DFT results

At the PBEsol ΔSCF on HSE06 geometries level, a Si atom (bonded to 4 O at 1.53 to 1.69 Å; 1.5 Å from the defect's centre; 8.0 Å into the amorphous SiO2 from the other interface) at an O dangling bond (backed by one Si) (charge -1; 7.5 Å into the amorphous SiO2 from the interface) in a stack of SiO2 on Si(001) (model 4) (remark: atoms' shifts narrowly missed their lab check; one small model of the interface; the frozen core made Si's shifts 12% too large in test molecules) shows a core-level Si 2p binding-energy shift (relative to the same atom without the defect) of -2.72 eV, an initial-state part of the Si 2p shift (relative to the same atom without the defect) of -2.63 eV and a final-state (screening) part of the Si 2p shift (relative to the same atom without the defect) of -0.09 eV.
At the PBEsol ΔSCF on HSE06 geometries level, a Si atom (bonded to 4 C at 1.88 to 1.91 Å; 4.2 Å from the defect's centre; 5.3 Å into the 4H-SiC from the interface) at interstitial H (charge +1; 1.9 Å into the 4H-SiC from the interface) in a stack of SiO2 (nitrided) on SiC (4H polytype, (11-20) plane) (remark: atoms' shifts narrowly missed their lab check; one small model of the interface; the frozen core made Si's shifts 12% too large in test molecules) shows a core-level Si 2p binding-energy shift (relative to the mean line inside the 4H-SiC without the defect) of 0.41 eV, an initial-state part of the Si 2p shift (relative to the mean line inside the 4H-SiC without the defect) of 0.40 eV and a final-state (screening) part of the Si 2p shift (relative to the mean line inside the 4H-SiC without the defect) of 0.01 eV.
At the HSE06 ΔSCF level, a Si atom (bonded to 1 O at 1.66 Å, 2 Ge at 2.35 to 2.36 Å and 1 Si at 2.42 Å; bonded to the added O; 0.7 Å into the Si0.75Ge0.25 from the Si0.75Ge0.25/SiO2 interface at the channel's lower face) at a Si dangling bond (backed by two Ge and one Si) with added OH (charge 0; 0.3 Å into the amorphous SiO2 from the Si0.75Ge0.25/SiO2 interface at the channel's lower face) in a stack of HfO2/SiO2 on Si0.75Ge0.25(001) pseudomorphically strained to Si (remark: atoms' shifts narrowly missed their lab check; one small model of the interface; the alloy is an ordered stand-in; the frozen core made Si's shifts 12% too large in test molecules) shows a core-level Si 2p binding-energy shift (relative to the mean line inside the Si0.75Ge0.25 without the defect) of 0.79 eV.
At the r2SCAN ΔSCF level, the S–S complex (S(C)–S(C)) in 4H-SiC (4H polytype, charge 0, on the C site with 4 Si at 1.89 Å and the C site with 4 Si at 1.88 to 1.90 Å, atom: Si with 2 C at 1.81 Å, 2 S at 2.12 to 2.54 Å and 2 Si at 2.43 to 2.44 Å, 2.1 Å from the defect) (remark: such values missed their lab check; the frozen core may make Si's shifts 10 to 20% too large) shows a core-level Si 2p binding-energy shift (relative to the same site in the perfect crystal) of -0.79 eV, a core-level Si 2p binding-energy shift (relative to the mean over Si's sites in the perfect crystal) of -0.77 eV, an initial-state part of the Si 2p shift (relative to the same site in the perfect crystal) of -0.30 eV and a final-state (screening) part of the Si 2p shift (relative to the same site in the perfect crystal) of -0.49 eV.
At the PBEsol ΔSCF on HSE06 geometries level, a Si atom (bonded to 4 N at 1.70 to 1.80 Å; 1.8 Å from the defect's centre; 2.6 Å into the amorphous Si3N4 from the interface at the Ga face (0001) of GaN) at an N dangling bond (backed by two Si) (charge -1; 3.2 Å into the amorphous Si3N4 from the interface at the Ga face (0001) of GaN) in a stack of Si3N4 on the polar faces of GaN (remark: atoms' shifts narrowly missed their lab check; one small model of the interface; the defect has rebonded away from its first site; the frozen core made Si's shifts 12% too large in test molecules) shows a core-level Si 2p binding-energy shift (relative to the same atom without the defect) of -0.77 eV, an initial-state part of the Si 2p shift (relative to the same atom without the defect) of -0.77 eV and a final-state (screening) part of the Si 2p shift (relative to the same atom without the defect) of 0.00 eV.
According to r2SCAN ΔSCF on HSE06 geometries, a Si atom (bonded to 1 O at 1.62 Å and 3 Si at 2.32 to 2.35 Å; bonded to the added O; 4.7 Å into the Si from the Si/SiO2 interface at the channel's upper face) at interstitial O (charge 0; 3.5 Å into the Si from the Si/SiO2 interface at the channel's upper face) in a stack of HfO2/SiO2 on Si(001) (remark: atoms' shifts narrowly missed their lab check; one small model of the interface; the frozen core made Si's shifts 12% too large in test molecules) has a core-level Si 2p binding-energy shift (relative to the mean line inside the Si without the defect) of 0.68 eV.